Task: estimate the r²SCAN+rVV10 result for the reaction O-H* + GaCl3 → O-GaCl2* + HCl at a full inhibitor layer of aniline (bound by aniline + OH* → C6H6N* + H2O; 4.2 per nm²), less one molecule per cell, on amorphous HfO₂ with 6.7 OH/nm² (1.19 nm² surface unit cell) (remark: not checked against measurements; one patch of a glass that a learned potential made).
Answer: ΔETS (vs. separated reactants) -0.61 eV, activation energy from the adsorbed state 0.58 eV, increase in TS energy caused by the inhibitor, relative to the uninhibited surface, each at its best site 0.60 eV, E(adsorbed products) − E(separated reactants) -1.00 eV and overall reaction energy, separated reactants to separated products -0.66 eV